Simulation summary

Within PBE0-D3(BJ)/SMD//B3LYP-D4 with 12 explicit outer waters, the aqueous half-reaction [Cu(C7H3NO4)(H2O)2] + e⁻ ⇌ [Cu(C7H3NO4)(H2O)2]⁻ (ligand, in any protonation state: dipicolinate) (remark: the method's mean absolute error on like measurements is 0.19 V) is found to have an E° vs SHE of -0.07 V.

Within ωB97M-V/SMD//B3LYP-D4 with no outer waters and a literature proton hydration energy, the aqueous half-reaction [Ru(NH3)(H2O)5]⁴⁺ + e⁻ ⇌ [Ru(NH3)(H2O)5]³⁺ (remark: this method missed its lab check; the method's mean absolute error on like measurements is 0.49 V) is found to have an E° vs SHE of 3.20 V.

Within LC-ωPBE-D3(BJ)/SMD//B3LYP-D4 with no outer waters, the aqueous half-reaction [AsO3(OH)]²⁻ + 2 H⁺ + 2 e⁻ ⇌ [AsO2(OH)]²⁻ + H2O (remark: the same calculation in ωB97M-V/SMD missed its lab check; the method's mean absolute error on like measurements is 0.44 V) is found to have an E° vs SHE of -0.03 V.

the aqueous half-reaction [MoO2F2(OH)]⁻ + H2O + e⁻ ⇌ [MoOF2(OH)3]²⁻ was studied in LC-ωPBE-D3(BJ)/SMD//B3LYP-D4 with no outer waters and a literature proton hydration energy (remark: the same calculation in ωB97M-V/SMD missed its lab check; the method's mean absolute error on like measurements is 0.44 V), where its E° vs SHE equals -0.60 V.

the aqueous half-reaction [SnCl3(OH)3]²⁻ + 2 H⁺ + 2 e⁻ ⇌ [SnCl3(OH)]²⁻ + 2 H2O was studied in LC-ωPBE-D3(BJ)/SMD//B3LYP-D4 with no outer waters (remark: the same calculation in ωB97M-V/SMD missed its lab check; the method's mean absolute error on like measurements is 0.44 V), where its E° vs SHE equals 0.14 V.

Within PBE0-D3(BJ)/SMD//B3LYP-D4 with 12 explicit outer waters, the aqueous half-reaction [VO2Cl(OH)]⁻ + H2O + H⁺ + e⁻ ⇌ [VOCl(OH)2(H2O)]⁻ (remark: the method's mean absolute error on like measurements is 0.19 V) is found to have an E° vs SHE of 0.62 V.

the aqueous half-reaction [MoO2F3(H2O)]⁻ + H⁺ + e⁻ ⇌ [MoOF3(OH)(H2O)]⁻ was studied in r2SCAN-D4/SMD//B3LYP-D4 with no outer waters (remark: the same calculation in ωB97M-V/SMD missed its lab check; the method's mean absolute error on like measurements is 0.26 V), where its E° vs SHE equals -0.17 V.

Within LC-ωPBE-D3(BJ)/SMD//B3LYP-D4 with no outer waters and a literature proton hydration energy, the aqueous half-reaction [Ru(NO3)(H2O)5]²⁺ + e⁻ ⇌ [Ru(NO3)(H2O)5]⁺ (ligand, in any protonation state: nitrate) (remark: the same calculation in ωB97M-V/SMD missed its lab check; the method's mean absolute error on like measurements is 0.44 V) is found to have an E° vs SHE of 0.70 V.

the aqueous half-reaction [SnF(H2O)5]³⁺ + 2 e⁻ ⇌ [SnF(H2O)3]⁺ + 2 H2O was studied in DLPNO-CCSD(T)/CBS//B3LYP-D4 plus ωB97M-V/SMD solvation with no outer waters and a literature proton hydration energy (remark: the same calculation in ωB97M-V/SMD missed its lab check; the method's mean absolute error on like measurements is 0.29 V), where its E° vs SHE equals 1.06 V.

Within PBE0-D3(BJ)/SMD//B3LYP-D4 with 12 explicit outer waters, the aqueous half-reaction [MoCl(OH)3(H2O)2] + H⁺ + e⁻ ⇌ [MoCl(OH)2(H2O)3] (remark: the method's mean absolute error on like measurements is 0.19 V) is found to have an E° vs SHE of -0.04 V.

Within ωB97M-V/SMD//B3LYP-D4 with 12 explicit outer waters, the aqueous half-reaction [RuF(OH)4(H2O)]⁻ + e⁻ ⇌ [RuF(OH)4(H2O)]²⁻ (remark: the method's mean absolute error on like measurements is 0.19 V; a structure keeps a stray imaginary mode) is found to have an E° vs SHE of 0.15 V.

the aqueous half-reaction [Fe(NH3)2(H2O)4]³⁺ + e⁻ ⇌ [Fe(NH3)2(H2O)4]²⁺ was studied in r2SCAN-D4/SMD//B3LYP-D4 with no outer waters and a literature proton hydration energy (remark: the same calculation in ωB97M-V/SMD missed its lab check; the method's mean absolute error on like measurements is 0.26 V), where its E° vs SHE equals 0.92 V.

the aqueous half-reaction [Fe(NO3)(H2O)5]²⁺ + e⁻ ⇌ [Fe(NO3)(H2O)5]⁺ (ligand, in any protonation state: nitrate) was studied in PBE0-D3(BJ)/SMD//B3LYP-D4 with no outer waters and a literature proton hydration energy (remark: the same calculation in ωB97M-V/SMD missed its lab check; the method's mean absolute error on like measurements is 0.38 V), where its E° vs SHE equals 1.51 V.

Within LC-ωPBE-D3(BJ)/SMD//B3LYP-D4 with no outer waters, the aqueous half-reaction [Pt(OH)2(H2O)4]²⁺ + 2 H⁺ + 2 e⁻ ⇌ [Pt(H2O)4]²⁺ + 2 H2O (remark: the same calculation in ωB97M-V/SMD missed its lab check; the method's mean absolute error on like measurements is 0.44 V) is found to have an E° vs SHE of 1.25 V.

the aqueous half-reaction [VO(OH)3] + H2O + e⁻ ⇌ [VO(OH)3(H2O)]⁻ was studied in ωB97M-V/C-PCM//B3LYP-D4 with no outer waters and a literature proton hydration energy (remark: the same calculation in ωB97M-V/SMD missed its lab check), where its E° vs SHE equals 0.04 V.

Within ωB97M-V/SMD//B3LYP-D4 with 12 explicit outer waters, the aqueous one-electron redox couple [VOF(H2O)4]⁺, H⁺/[VF(OH)(H2O)4]⁺ (remark: the method's mean absolute error on like measurements is 0.19 V) is found to have an E° vs SHE of 0.68 V.

the aqueous half-reaction [Ru(OH)4(H2O)2] + H⁺ + e⁻ ⇌ [Ru(OH)3(H2O)3] was studied in LC-ωPBE-D3(BJ)/SMD//B3LYP-D4 with no outer waters (remark: the same calculation in ωB97M-V/SMD missed its lab check; the method's mean absolute error on like measurements is 0.44 V), where its E° vs SHE equals 0.67 V.

the aqueous half-reaction [Co(C2H3O2)(H2O)5]²⁺ + e⁻ ⇌ [Co(C2H3O2)(H2O)5]⁺ (ligand, in any protonation state: acetate) was studied in ωB97M-V/SMD//B3LYP-D4 with 12 explicit outer waters (remark: the method's mean absolute error on like measurements is 0.19 V), where its E° vs SHE equals 1.72 V.

Within ωB97M-V/C-PCM//B3LYP-D4 with no outer waters and a literature proton hydration energy, the aqueous half-reaction [NiF2(H2O)4]⁺ + e⁻ ⇌ [NiF2(H2O)4] (remark: the same calculation in ωB97M-V/SMD missed its lab check) is found to have an E° vs SHE of 2.66 V.

Within ωB97M-V/SMD//B3LYP-D4 with 12 explicit outer waters, the aqueous half-reaction [Fe(C2H9N2)(OH)(H2O)4]³⁺ + e⁻ ⇌ [Fe(C2H8N2)(H2O)4]²⁺ + H2O (ligand, in any protonation state: ethylenediamine) (remark: the method's mean absolute error on like measurements is 0.19 V) is found to have an E° vs SHE of 0.96 V.

Within ωB97M-V/SMD//B3LYP-D4 with 12 explicit outer waters, the aqueous half-reaction [WO(OH)3(H2O)2] + e⁻ ⇌ [W(OH)5(H2O)]⁻ (remark: the method's mean absolute error on like measurements is 0.19 V) is found to have an E° vs SHE of -1.29 V.

the aqueous half-reaction [MoO2Cl2(OH)(H2O)]⁻ + H⁺ + e⁻ ⇌ [MoOCl2(OH)2(H2O)]⁻ was studied in PBE0-D3(BJ)/SMD//B3LYP-D4 with 12 explicit outer waters (remark: the method's mean absolute error on like measurements is 0.19 V), where its E° vs SHE equals 0.36 V.

the aqueous half-reaction [RuO2F(OH)(H2O)] + H2O + 2 e⁻ ⇌ [RuF(OH)5]²⁻ was studied in r2SCAN-D4/SMD//B3LYP-D4 with no outer waters and a literature proton hydration energy (remark: the same calculation in ωB97M-V/SMD missed its lab check; the method's mean absolute error on like measurements is 0.26 V; a species may have a lower form), where its E° vs SHE equals 0.30 V.

the aqueous half-reaction [Cu(NCS)(H2O)5]⁺ + e⁻ ⇌ [Cu(NCS)(H2O)3] + 2 H2O (ligand, in any protonation state: thiocyanate) was studied in PBE0-D3(BJ)/SMD//B3LYP-D4 with 12 explicit outer waters (remark: the method's mean absolute error on like measurements is 0.19 V), where its E° vs SHE equals 0.49 V.

Within ωB97M-V/C-PCM//B3LYP-D4 with no outer waters and a literature proton hydration energy, the aqueous half-reaction [Cu(C3H5NO2S)(H2O)3] + e⁻ ⇌ [Cu(C3H5NO2S)(H2O)]⁻ + 2 H2O (ligand, in any protonation state: L-cysteinate) (remark: the same calculation in ωB97M-V/SMD missed its lab check) is found to have an E° vs SHE of 0.11 V.

Within DLPNO-CCSD(T)/CBS//B3LYP-D4 plus ωB97M-V/SMD solvation with no outer waters, the aqueous half-reaction [SbOF(OH)4]²⁻ + 2 H⁺ + 2 e⁻ ⇌ [SbF(OH)4]²⁻ + H2O (remark: the same calculation in ωB97M-V/SMD missed its lab check; the method's mean absolute error on like measurements is 0.29 V) is found to have an E° vs SHE of 0.23 V.

Within ωB97M-V/SMD//B3LYP-D4 with no outer waters and a literature proton hydration energy, the aqueous half-reaction [Mn(HO2)(H2O)5]²⁺ + e⁻ ⇌ [Mn(HO2)(H2O)5]⁺ (ligand, in any protonation state: peroxide) (remark: this method missed its lab check; the method's mean absolute error on like measurements is 0.49 V; spin-contaminated) is found to have an E° vs SHE of 1.22 V.

Within r2SCAN-D4/SMD//B3LYP-D4 with no outer waters, the 2-electron reduction of aqueous [SbF3(OH)3]⁻ to [SbF3(OH)]⁻ with uptake of 2 H⁺ and loss of 2 H2O (remark: the same calculation in ωB97M-V/SMD missed its lab check; the method's mean absolute error on like measurements is 0.26 V) is found to have an E° vs SHE of 0.43 V.

the aqueous half-reaction [Ru(NH3)3(H2O)3]³⁺ + e⁻ ⇌ [Ru(NH3)3(H2O)3]²⁺ was studied in PBE0-D3(BJ)/SMD//B3LYP-D4 with 12 explicit outer waters (remark: the method's mean absolute error on like measurements is 0.19 V), where its E° vs SHE equals 0.25 V.

the aqueous half-reaction [VOF2(HF)(H2O)2]⁺ + e⁻ ⇌ [VF3(OH)(H2O)2] was studied in LC-ωPBE-D3(BJ)/SMD//B3LYP-D4 with no outer waters and a literature proton hydration energy (remark: the same calculation in ωB97M-V/SMD missed its lab check; the method's mean absolute error on like measurements is 0.44 V), where its E° vs SHE equals 1.93 V.

Within ωB97M-V/C-PCM//B3LYP-D4 with no outer waters, the aqueous half-reaction [CrO2Cl2(OH)]⁻ + H2O + 3 H⁺ + 3 e⁻ ⇌ [CrCl2(OH)2(H2O)2]⁻ (remark: the same calculation in ωB97M-V/SMD missed its lab check) is found to have an E° vs SHE of 1.54 V.

the aqueous half-reaction [SnF(OH)3(H2O)2] + 2 H⁺ + 2 e⁻ ⇌ [SnF(OH)(H2O)2] + 2 H2O was studied in r2SCAN-D4/SMD//B3LYP-D4 with no outer waters (remark: the same calculation in ωB97M-V/SMD missed its lab check; the method's mean absolute error on like measurements is 0.26 V), where its E° vs SHE equals 0.20 V.